DFT results

When HfNb₂VO₈ [P2/m] is calculated with PET-OMat-S (machine-learned potential), the Hill-averaged shear modulus G_H is 76.16 GPa, the E_Hill is 199.7 GPa, the highest Gamma-point phonon wavenumber of the calculated cell is 755.2 cm^-1, the Voigt-Reuss-Hill Poisson ratio ν_VRH is 0.311, the polycrystalline longitudinal sound velocity is 6.742 km/s and the polycrystalline transverse sound velocity is 3.528 km/s.
When ordered Sn₀.₇₅Si₀.₂₅C [P4̄3m] is calculated with PET-OMAD-S (machine-learned potential), the Hill-averaged shear modulus G_H is 88.00 GPa, the E_Hill is 220.2 GPa, the highest Gamma-point phonon wavenumber of the calculated cell is 668.5 cm^-1, the enthalpy of mixing ΔH_mix from the F4̄3m end members SiC and SnC is 66.52 meV/atom, the Voigt-Reuss-Hill Poisson ratio ν_VRH is 0.251 and the estimated Vickers hardness (empirical correlation) is 13.29 GPa.